Q: What does r2SCAN+rVV10 shifted to the HSE06 gap give for C5H9NO5Rh (P-1)?
A: The photon energy hν at the 1 per micron onset of direct absorption is 3.95 eV, the calculated absorption onset energy minus bandgap is 0.02 eV, the photon energy hν at the 10 per micron onset of direct absorption is 5.35 eV, the absorption coefficient at 589 nm from direct transitions is 0.00 per μm and the limiting efficiency of a 0.5-micrometre-thick solar cell based on the direct absorption spectrum is 0.0 %.